* (10-11) Ga1 Sb1 surface [R-3m, No. 166], 11.1-Å-thick slab: DFT (LDA) electron work function 4.64 eV; vs expt.: Ga1 Sb1 (cubic, F-43m): work function = 4.76 eV (300 K)
* (0001) Fe3 Pt1 surface [P6_3/mmc, No. 194], 14.9-Å-thick slab: DFT-r2SCAN electron work function 5.03 eV
* (11-20) Cu2 Ni1 Sr1 surface [R3m, No. 160], 10.3-Å-thick slab: rVV10 electron work function 3.55 eV
* (11-20) Ba3 N1 Sn1 surface [P6_3/mmc, No. 194], 11.3-Å-thick slab: r2SCAN+SOC electron work function 2.24 eV
* IrPd5 [P-6m2], (11-20) surface, 5.5 Å film: DFT-HSE06 electron work function 5.13 eV
* Hf4Pd [I4/mmm], (110) surface, 9.0 Å film: BLYP electron work function 2.94 eV
* (110) Mo5 V4 surface [C2/m, No. 12], 7.4-Å-thick slab: DFT-r2SCAN electron work function 4.02 eV
* (010) Au1 Ca1 Sr2 surface [Pnma, No. 62], 15.5-Å-thick slab: v2-sregTM electron work function 2.65 eV